| compound | space group | system | functional | remark | result |
|---|---|---|---|---|---|
| non-crystalline In–Ga–Zn oxide with [In]:[Ga]:[Zn] = 1:2:1 | - | Ga atom (bonded to 4 O; 3.56 Å from the defect) at interstitial H (charge -1; as a hydroxyl; nearest metals Zn at 2.3 Å, Zn at 2.4 Å, Ga at 2.5 Å, In at 2.7 Å and In at 3.0 Å) | LAK on r2SCAN geometries | such values missed their lab check; a learned potential made the glass; metals trap two of the electrons, and in HSE06 such forms are almost never as stable as charge +1 | quadrupole interaction constant C_Q of the ⁷¹Ga nucleus -9.2 MHz |
| interstitial O in amorphous In-Ga-Zn oxide (In:Ga:Zn = 1:1:2) | - | at a site where it rests at charge 0 as a peroxide ion, with O bonded to Ga at 1.97 Å, Ga at 2.05 Å, and O bonded to Ga at 1.92 Å, Zn at 1.95 Å | DFT (r2SCAN) | a learned potential made the glass; not checked against measurements, and a related check on crystals missed; one site in one model; includes a lasting rearrangement of the glass | (0/2-) level relative to the valence band maximum 0.73 eV |
| Hg$_2$Cd intermetallic | I4/mmm, no. 139 | relaxed using the r2SCAN functional | r2SCAN + Boltzmann transport with a constant mean free path | not checked against measurements; the lattice has imaginary phonons at 295 K in one or more functionals | orbital MR (B ⊥ I, Bλ = 100 T nm, three-axis average) 2.0 %; orbital MR (B ⊥ I, Bλ = 1000 T nm, three-axis average) 42 %; longitudinal orbital MR (three-axis average, field × mean free path = 100 T nm) 1.4 %; longitudinal orbital MR (three-axis average, field × mean free path = 1000 T nm) 24 % |
| CHCHCHCC* → CCHCHCC* + H* on the Mo/N-terminated β-Mo$_2$N(001) surface | - | - | r2SCAN+rVV10//rev-vdW-DF2 | the same calculation in rev-vdW-DF2 missed its lab check | E$_{TS}$ − E$_{IS}$, with the adsorbed reactant as initial state 1.11 eV |
| neutral F atom interacting with a neutral Mg atom in vacuum | - | state: lowest found, energy reference: free atoms | scalar-relativistic PBE0 | not checked against measurements | interaction energy ΔE$_{int}$ at 1.5 Å -3.480 eV |
| reduced-density amorphous InGaZnO$_4$ (ρ = 5.53 g cm⁻³) | - | Zn atom (neighbours O at 1.92, 1.92, 1.92 and 2.27 Å; nearest metal Ga at 3.09 Å; 2.8 Å from the defect) at interstitial H (charge +1; as a hydroxyl; nearest metals In at 2.6 Å, In at 2.6 Å, Zn at 2.8 Å, Ga at 3.0 Å and Ga at 3.0 Å) | LAK ΔSCF on r2SCAN geometries | not checked against measurements; a learned potential made the glass; without the cell's charged background, about 0.2 eV higher per unit of positive charge | Zn 2p BE shift vs. mean Zn BE of the defect-free film 0.41 eV |
| reaction CH* → C* + H* on Si-terminated ZrSi2(021) (axes c < a < b) | - | - | harmonic transition-state theory on optB88-vdW//rev-vdW-DF2 | the same calculation in rev-vdW-DF2 missed its lab check on barriers | lg(k$_{fwd}$/s⁻¹) at 200 °C -2.8; lg(k$_{fwd}$/s⁻¹) at 300 °C 0.0; lg(k$_{fwd}$/s⁻¹) at 400 °C 2.0; log10 of the reverse rate constant in s⁻¹ at 300 °C, per site at unit coverages -0.1 |
| gallium arsenide GaAs | - | H$_{\mathrm{i}}$-H$_{\mathrm{i}}$, charge 0, Cs but nearly D2d symmetry, atom: one of the defect's two H, with 1 H as neighbours | DFT (r2SCAN) | - | ω$_E$ (stiffest axis, all other atoms clamped) 2951 cm^-1; ν̃_E (intermediate-stiffness axis, all other atoms fixed) 628 cm^-1; Einstein wavenumber along the softest principal axis (all other atoms fixed) 377 cm^-1 |
| reaction [Co(H$_2$O)$_6$]²⁺ + H$_2$NSO$_3$⁻ ⇌ [Co(H$_2$NSO$_3$)(H$_2$O)$_5$]⁺ + H$_2$O in aqueous solution | - | ligand, in any protonation state: sulfamate | LC-ωPBE-D3(BJ)/SMD//B3LYP-D4 with no outer waters | the same calculation in ωB97M-V/SMD missed its lab check; the method's mean absolute error on like measurements is 8.8 log units | common logarithm of the equilibrium binding constant at 25 °C 3.1 |
| C11b WSi$_2$ (201)[010] symmetric tilt grain boundary | - | - | RPBE | not checked against measurements; a lower structure may exist | σ$_{GB}$ (grain boundary energy) 1.906 J/m² |
| Si$_{46}$N$_{32}$C$_{26}$H$_{28}$ model of a-SiCN:H at 21 at% H | - | one CH4 molecule, bottleneck in one amorphous cell, ringed by 11 Si, 5 C and 6 N atoms, centred 1.82 Å from the closest atom of the unperturbed matrix, shortest contact d(H–H) = 1.73 Å, at the TS | r2SCAN+rVV10 | the glass is a bond-switching model; for the intact gas, which may also react with the glass | atoms-in-molecules (AIM) net molecular charge -0.01 e; maximum intramolecular bond distance 1.091 Å; maximum host-atom displacement 0.40 Å; energy cost of deforming the glass 0.41 eV |
| reaction Al(N(CH3)2)(Me-amd)* → Al(N(CH3)2)* + Me-amd* on Al-terminated θ-CuAl2(001) | - | Me-amd: N,N'-dimethylacetamidinate | optB88-vdW//rev-vdW-DF2 | this method puts whole depositions too far uphill | ΔE$_{rxn}$ (species adsorbed separately) -0.09 eV |